1. orthorhombic U₂Rb₃O₅F₂ in Cmcm, no. 63: r²SCAN+U electron effective mass 7.30 m_e
2. Li5Ni4AlO10 in P1: r²SCAN+U electron effective mass 3.80 m_e
3. rhombohedral CrSiSe₃ in R3̄, no. 148: r²SCAN+rVV10 electron effective mass 1.10 m_e
4. monoclinic Au₂PtF₆ in P2₁/c, no. 14: r²SCAN+rVV10 electron effective mass 2.00 m_e
5. C16H16Cl2N4O6 in P-1: r²SCAN+rVV10 electron effective mass 4.30 m_e
6. CsCaDyCl6 in P312: r²SCAN+rVV10 electron effective mass 4.90 m_e
7. orthorhombic NbSr₂N₃ in Cmc2₁, no. 36: r2SCAN meta-GGA electron effective mass 1.10 m_e
8. triclinic PbAl₂Se₄O₁₂ in P1, no. 1: r2SCAN meta-GGA electron effective mass 1.40 m_e
9. AgBSe2 in P-1: r²SCAN+rVV10 electron effective mass 0.58 m_e
10. tetragonal MoWErNaO₈ in I4̄, no. 82: r2SCAN meta-GGA electron effective mass 2.70 m_e
11. Cd2ZnAsI3 in Pm: r²SCAN+rVV10 electron effective mass 0.18 m_e
12. monoclinic Zr₄CaO₉ in C2/m, no. 12: r2SCAN meta-GGA electron effective mass 1.30 m_e
13. trigonal Rh₂FeSr₄O₉ in P321, no. 150: r²SCAN+U electron effective mass 2.10 m_e
14. tetragonal PtOsTi₂Sb₂ in I4̄2d, no. 122: r2SCAN meta-GGA electron effective mass 0.81 m_e
15. BaNb2O6 in Pbam: r2SCAN meta-GGA electron effective mass 1.20 m_e
16. Cs2PrErSe4 in P2/m: r²SCAN+rVV10 electron effective mass 0.49 m_e